zinc-blende indium(III) antimonide (F-43m), [111] axis strained uniaxially by -1.6%
functional: PBEsol
energy relative to the unstrained cell: 1.725 meV/atom
uniaxial stress, positive in tension: -1.034 GPa

Mg2GeSiN4 (Pc), +3% shear strain between [100] and [010]
functional: MACE-MPA-0 (machine-learned potential)
energy relative to the unstrained cell: 2.496 meV/atom
shear stress: 2.311 GPa

FePtNi₂ (P2/m), under biaxial strain of +2.25% in the (010) plane
functional: EAM (force field)
energy relative to the unstrained cell: 3.943 meV/atom
mean in-plane stress, positive in tension: 2.102 GPa

TaNbC₂ (R-3m), +3% biaxial (0001) strain at constant perpendicular cell length
functional: PET-MAD-S 1.6 (machine-learned potential)
energy relative to the unstrained cell: 31.61 meV/atom
mean in-plane stress, positive in tension: 15.34 GPa

Ba₂SrTi₃O₉ (Amm2), under biaxial strain of -0.5% in the (001) plane
functional: PBEsol
energy relative to the unstrained cell: 0.826 meV/atom
mean in-plane stress, positive in tension: -1.867 GPa

InGaAlSb3 (Imm2), -0.5% uniaxial strain along [001]
functional: PBEsol
energy relative to the unstrained cell: 0.113 meV/atom
uniaxial stress, positive in tension: -0.235 GPa

MgZn₆O₇ (C2/m), [010] axis strained uniaxially by +1.2%
functional: PBEsol
energy relative to the unstrained cell: 0.822 meV/atom
uniaxial stress, positive in tension: 2.405 GPa

InGaSe2 (P63mc), -1.5% biaxial strain in the (0001) plane, other dimensions held
functional: rev-vdW-DF2
energy relative to the unstrained cell: 3.990 meV/atom
mean in-plane stress, positive in tension: -1.506 GPa

Ti₂SiGe (Pmmm), under biaxial strain of +1% in the (001) plane
functional: PET-OMat-S (machine-learned potential)
energy relative to the unstrained cell: 2.374 meV/atom
mean in-plane stress, positive in tension: 2.408 GPa

LaCu3Pt2 (P6/mmm), +1.6% uniaxial strain along [1-100], other dimensions held
functional: PET-OMat-S (machine-learned potential)
energy relative to the unstrained cell: 2.388 meV/atom
uniaxial stress, positive in tension: 2.714 GPa

InGaAsSb (Pmm2), under biaxial strain of -0.75% in the (010) plane
functional: SCAN
energy relative to the unstrained cell: 1.134 meV/atom
mean in-plane stress, positive in tension: -0.759 GPa

beta-silicon nitride, [0001] axis strained uniaxially by -1%
functional: SevenNet-0 (machine-learned potential)
energy relative to the unstrained cell: 1.450 meV/atom
uniaxial stress, positive in tension: -4.358 GPa